Computed values

Compound & Symmetry & Functional & Polycrystalline shear modulus in the Voigt-Reuss-Hill approximation [GPa] & Young's modulus (Voigt–Reuss–Hill average) [GPa] & Stiffness matrix element C11 [GPa] & Stiffness matrix element C12 [GPa] & Stiffness matrix element C13 [GPa] & Stiffness matrix element C33 [GPa] \\
\hline
Li1 Se2 Sm1 & R$\bar{3}$m, #166 & PET-OMat-S (machine-learned potential) & 22.20 & 56.12 & 87.01 & 26.16 & 19.59 & 59.46 \\